amorphous Si3N4 surface with 4.3 NH2 nm⁻² and 4.3 NH nm⁻², reaction [C7H5O2]* + MoCl5 → Cl* + [C7H5O2]MoCl4 at a full inhibitor layer of benzoic acid (bound by PhCOOH + NH2* → C7H5O2* + NH3; 4.3 per nm²), less one molecule per cell,, 1.16 nm² cell by r²SCAN+rVV10 (remark: one patch of a glass that a learned potential made; the slab has a lower form) → interatomic distance between the reacting molybdenum and oxygen atoms at the transition state 2.19 Å, interatomic distance between the reacting chlorine and silicon atoms at the transition state 2.37 Å, interatomic distance between the reacting molybdenum and chlorine atoms at the transition state 2.41 Å, interatomic distance between the reacting oxygen and silicon atoms at the transition state 2.13 Å
CH3 adsorbed on Rh(111) precovered with 1.9 acac per nm², 1.57 nm² cell, acac: acetylacetonate by RPBE//rev-vdW-DF2 (remark: the same calculation in rev-vdW-DF2 missed its lab check on clean surfaces; the clean surface's cell may differ in width) → ΔΔE_ads vs. clean surface (positive = weaker binding) 0.04 eV
one added water molecule (whole or as two hydroxyls) in amorphous InGaZnO4 (cooled at 3 K/ps), at a site beside a void where it rests at charge 0 as two hydroxyls, with O bonded to Ga at 1.91 Å, Zn at 2.01 Å, Zn at 2.09 Å, and O bonded to Ga at 2.01 Å, In at 2.26 Å by HISS (remark: a learned potential made the glass; not checked against measurements, and a related check on crystals missed; one site in one model) → energy of the dissociated state (two OH groups) relative to the molecular state -1.19 eV
bare Ru(0001), reaction Ru(tmm)(CO)3 → Ru(tmm)(CO)2* + CO* (Ru(tmm)(CO)3 = tricarbonyl(trimethylenemethane)ruthenium) at a full inhibitor layer of (dimethylamino)trimethylsilane (bound by SiMe3(NMe2) → SiC5H14N* + ½ H2; 1.9 per nm²), 1.57 nm² cell by r²SCAN+rVV10 (remark: not checked against measurements; the inhibitors move aside, over an unknown barrier) → adsorbed-product state energy with respect to the isolated reactants -2.77 eV
electron attachment to an isolated GaCl2(NSi2H6) molecule with dissociation into neutral GaCl2 and the NSi2H6⁻ anion by CCSD(T)//ωB97X-D3(BJ) (remark: not checked against measurements) → thermochemical threshold E_th(0 K) 1.07 eV
amorphous InGaZnO_x (In/Ga/Zn molar ratio 1/3/6), Zn atom (bonded to 5 O at 1.95 to 2.36 Å), defect-free, quenched sample 2 by r²SCAN with semicore states (remark: such values missed their lab check; a learned potential made the glass) → electric quadrupole interaction constant C_Q(⁶⁷Zn) 19.5 MHz
Zr2NiAs2 [P63/mmc], r2SCAN structure by LAK + Boltzmann transport with a constant mean free path (remark: not checked against measurements) → Δρ_⊥/ρ_0 (orbital, averaged over three axes, Bλ = 100 T·nm) 3.1 %, Δρ_⊥/ρ_0 (orbital, averaged over three axes, Bλ = 1000 T·nm) 110 %, three-axis-averaged longitudinal orbital magnetoresistance at Bλ = 100 T·nm 1.4 %, three-axis-averaged longitudinal orbital magnetoresistance at Bλ = 1000 T·nm 19 %
amorphous SiO2 surface with an OH density of 4.1 nm⁻², reaction Ru(chd)(CO)3 → Ru(chd)(CO)2* + CO (Ru(chd)(CO)3 = tricarbonyl(1,3-cyclohexadiene)ruthenium), 1.45 nm² cell, gas at 10 Pa by transition-state theory on HSE06-D3(BJ)//r²SCAN+rVV10 (remark: not checked against measurements; one patch of a glass that a learned potential made; the slab has a lower form; with estimated vibrations) → activation energy from the local Arrhenius slope for gaseous product desorption at 250 °C 0.11 eV, log10(k_des/s⁻¹) of the gaseous product at 250 °C 12.4